Computed values

Li3As [P63/mmc] was studied in r²SCAN, where its net moment equals 0.00 μB/atom. Within HSE, Ga3Ge2As3 [I213] is found to have a calculated least direct gap of 0.47 eV. Within r²SCAN, H at an interstitial site in Heusler Co2ZrSn is found to have a binding energy of one added H atom of -0.30 eV, a volume that one added H atom takes up of 4.2 Å³, a change of the cell's net moment with one H atom added of 1 μB and a net moment lost on adding one H atom of -1.00 μB. Within r²SCAN+rVV10, a BaSrBiInS5(112) slab [Cmc21] is found to have a surface energy of 0.73 J/m2. Within r²SCAN, Hf4C3 [Pm-3m] is found to have a surface energy of the lowest termination of the easiest face of 1.75 J/m² and a work function of the lowest termination of the easiest face of 3.36 eV. Within G0W0 from r²SCAN (with r²SCAN's spin-orbit coupling added), Sr3Zn2As2S2 [R-3m] is found to have a calculated least direct gap by G0W0 with spin-orbit coupling of 1.55 eV and a calculated excess of the least direct gap over the band gap by G0W0 with spin-orbit coupling of 0.00 eV. bismoclite (BiOCl) was studied in HSE, where its calculated least direct gap equals 4.11 eV and its calculated band gap with spin-orbit coupling equals 3.23 eV. Experiment gives BiOCl (P4/nmm) a smallest direct gap of 3.5 eV (298 K, optical absorption) and a band gap of 3.19 eV (indirect). ordered ZnGa0.75Al1.25O4 [R32] was studied in r²SCAN, where its electronic permittivity by r2SCAN equals 3.45. Within r²SCAN, a LuTa5C6(10-1) slab [C2/m] is found to have a work function of 3.29 eV. V2O5 [P3112] was studied in r²SCAN, where its net moment equals 0.00 μB/atom. Sm6Ge2RuS14 [P3] was studied in HSE (remark: 4f levels left out), where its calculated least direct gap equals 2.22 eV and its calculated band gap with spin-orbit coupling equals 2.18 eV. OsGaAl [Fdd2] was studied in r²SCAN, where its energy of formation equals -0.43 eV/atom. MgSnF6 [R-3] was studied in r²SCAN, where its hole self-trapping energy equals 1.76 eV, its depth of the self-trapped hole's level equals 4.18 eV and its hole hopping barrier equals 0.20 eV. BaSr2Ti2O7 [I4/mmm] was studied in the study of doping limits (r²SCAN, against HSE06's band edges), where its p-type doping limit above the valence-band top equals 1.20 eV and its n-type doping limit below the conduction-band bottom equals -1.22 eV. Li2PbMgSn2O8 [P43212] was studied in r²SCAN, where its net moment equals 0.00 μB/atom. Dy15AsO24 [P1] was studied in r²SCAN, where its depth of the self-trapped hole's level equals 2.38 eV and its hole self-trapping energy equals 1.12 eV.